A gain peak (mostly the symmetric N-H stretch of hydrogen-bonded NH2 bonded to Si) in the infrared difference spectrum (after less before, reacting groups only, field normal to the surface, 20 cm-1 line width) of the step Ru(chd)(CO)3 → Ru(chd)(CO)2* + CO (chd = 1,3-cyclohexadiene) on β-Si₃N₄(0001) with surface densities of 6.0 nm⁻² for NH₂ and 6.0 nm⁻² for NH (1.5 nm² cell) was studied in r2SCAN+rVV10 (remark: not checked against measurements; the product may have lower forms), where its infrared intensity gained (per cell, as that of one line of the same height) equals 12 km/mol. A free-standing [0001] nanowire (d = 0.59 nm) of Ni₂Al₃ (space group P-3m1, #164) (10 atoms per repeat, as Al6Ni4) was studied in RPBE on rescaled r2SCAN geometries, where its density of states at the Fermi level (broadened, with the Fermi level inside its gap) equals 0.209 states/(eV atom). Within LAK on r2SCAN geometries, Sn-doped GaP (F-43m, 3.9×10²⁰ cm⁻³, 1.56% of Ga sites substituted) (periodic array of neutral dopants, at the undoped r2SCAN lattice, no spin-orbit coupling) (remark: not checked against measurements) is found to have a band velocity relative to the undoped band's (corrected for the array's band folding, at the Fermi surface) of 0.95, a spectral weight kept by the unfolded band (at the Fermi surface) of 87 %, a share of the band on Sn (at the Fermi surface) of 7.4 % and a share of the band on the replaced atom before doping (at the Fermi surface) of 1.0 %. Within r2SCAN on HSE06 geometries, a defect pair of tungsten on the hafnium site and aluminum on the hafnium site (W_{Hf}–Al_{Hf}) in ordered Hf₀.₅Zr₀.₅O₂ (space group Pc, #7) (polar orthorhombic phase, Hf and Zr in alternate (001) planes, charge -1, spin 1, about C1 symmetry, nucleus: W with 7 O at 1.98 to 2.31 Å, part of the defect and with the most spin) (remark: transition-metal guests' couplings missed their lab check; the orbital term is left out, and may be large; the isotropic part lacks core polarization; in a test radical the isotropic part was over 25% off the all-electron value) is found to have an axial ¹⁸³W hyperfine coupling b (A∥ = a + 2b) of 8.58 MHz. Within optB88-vdW on rev-vdW-DF2 geometries, an ordered monolayer of the amine C4H11N (R-NH2 → RNH2*, R = butyl) on clean Ru(10-10) single-crystal surface (4.36 molecules per nm², 1 per cell) (remark: not checked against measurements; noisy by about 0.05 eV) is found to have a work function of the uncoated surface of 5.04 eV. Within ωB97M-V//r2SCAN+rVV10, the ligand transfer F* + Al(CH3)3 → CH3* + AlF(CH3)2, which hands CH3 to a top Zr atom (originally bonded to 6 F; already with 1 CH3 in place of as many F) on β-ZrF₄ (100) surface (1.54 nm² cell) (remark: not checked against measurements) is found to have an energy of the most strongly bound state found (relative to the separated reactants) of -1.45 eV. The reaction Ga(C2H5)3(g) → Ga(C2H5)2* + C2H5* (dissociative adsorption; Ga(C2H5)2 goes to the P atom and C2H5 to the In atom) at two bonded surface atoms (bare In and bare P) on InP(110) (clean surface) (1.47 nm² cell) was studied in r2SCAN+rVV10 (remark: charges from the smooth valence density), where its Bader charge of the reacting P atom at the transition state equals -0.98 e, its Bader charge of the reacting In atom at the transition state equals 0.96 e, its Bader charge of the reacting Ga atom at the transition state equals 1.15 e and its Bader charge of the reacting C atom at the transition state equals -0.34 e. Within binary-encounter-Bethe (BEB) theory on G0W0 levels//ωB97X-D3(BJ), gaseous Y(OEt)3 (name: triethoxoyttrium) (remark: not checked against measurements) is found to have an electron-impact ionization rate coefficient (Maxwellian electrons, kT = 2 eV) of 7.2e-16 m³/s, an electron-impact ionization rate coefficient (Maxwellian electrons, kT = 3 eV) of 5.7e-15 m³/s, an electron-impact ionization rate coefficient (Maxwellian electrons, kT = 5 eV) of 3.7e-14 m³/s and an electron-impact ionization rate coefficient (Maxwellian electrons, kT = 10 eV) of 1.9e-13 m³/s. the gas-phase reaction NbF₅ + CH₃CH₂OH → Nb(CH₃CH₂O)F₄ + HF was studied in ωB97X-D3(BJ), where its Nb-F distance (reacting bond in the first reactant) equals 1.87 Å, its Nb-F Mayer bond order (reacting bond in the first reactant) equals 0.93, its Hirshfeld charge on the Nb in the first reactant equals 1.16 e, its H-O distance (reacting bond in the second reactant) equals 0.96 Å and its H-O Mayer bond order (reacting bond in the second reactant) equals 0.98. Within one-shot HSE06 on r2SCAN+rVV10 orbitals and geometries, a free-standing (-111) film of 6 cation layers cut from monoclinic (P21/c) ZrO2 (2×1 cell, bare, doped with 2 La for Zr and 1 O vacancy per 89 Å² cell, dopants in the outermost cation layer) (remark: the same calculation in r2SCAN+rVV10 missed its lab check) is found to have a segregation energy from the film's middle (negative if favorable) of -1.696 eV per La. C at the coincidence interface of Ru(0001) with O-terminated α-quartz SiO2(0001) (one solute atom per 0.82 nm², matched at 13:4 surface cells, rotated by 13.9°, SiO2 strained by -0.9% and -0.9%) was studied in r2SCAN meta-GGA (remark: not checked against measurements; an idealized interface, with no sites tried inside the SiO2), where its segregation energy from an interstitial site in bulk Ru (negative if bound) (most stable site) equals -1.44 eV. Within HSE06 hybrid DFT, iridium on the magnesium site (Ir_{Mg}) in ordered Mg₀.₁₂₅Zn₀.₈₇₅Se (space group F-43m, #216) (an ordered alloy) (remark: a charge may not be stable) is found to have a highest stable charge of 2 e. Within r2SCAN meta-GGA, Cl diffusion along the coherent interface of Ir(111) with Ru(0001) (matched at 1:1 surface cells, rotated by 0°, Ru strained by 0.5% and 0.5%) (remark: this method missed its lab check; an idealized interface; the defect probably lies lower away from the interface) is found to have an energy of the Cl interstitial or interstitialcy above the most stable state of Cl there of 3.15 eV. SiH₃CH₃ adsorbed on the Si-terminated NbSi₂(10-12) surface pre-covered by 9.1 Cl nm⁻² (1.53 nm² cell) was studied in r2SCAN+rVV10//rev-vdW-DF2 (remark: the layer has a lower arrangement that the search missed; the search may have missed a lower arrangement of the layer; may include a further rebuilding of the surface; a rough estimate, and no saddle), where its energy to press the molecule through the layer, relative to the gas equals 0.91 eV. Within PBEsol on r2SCAN geometries, dissolved Ag in RhAl (space group Pm-3m) (rich limits set by the pure elements or spontaneous vacancies, ignoring other compounds) (remark: the same calculation in r2SCAN missed its lab check; this route is in doubt) is found to have an equilibrium activation energy of diffusion by Rh vacancies, from its most stable site (Rh-rich) of 7.82 eV and an equilibrium activation energy of diffusion by Rh vacancies, from its most stable site (Al-rich) of 3.29 eV. CH₂C(O)CHC(CH₂)O on the Al/Ru-terminated (110) surface of RuAl was studied in r2SCAN+rVV10//rev-vdW-DF2 (remark: the same calculation in rev-vdW-DF2 missed its lab check; the slab's lower magnetic state isn't used), where its formation energy (against CH4(g), H2O(g) and H2(g)) equals 4.88 eV.